Computed values

Compound; System; Method; Remark; XPS chemical shift of Zr 3d5/2 from the substrate component [eV]
bare monoclinic-phase ZrO2 (-111) substrate; "surface Zr atom (bonded to 6 O, and to I of the adsorbate; 1.4 Å below the adsorbate-free surface's top heavy atom; one of 4 alike) beside reacted TiI4 (split into I3Ti (on O and Zr) and I (on Zr)), coverage = 0.75/nm2"; HSE06 ΔSCF on r²SCAN+rVV10 geometries; "its lab check passed, but had no case like this; other products may be lower; less sure for a transition metal in a compound"; 0.06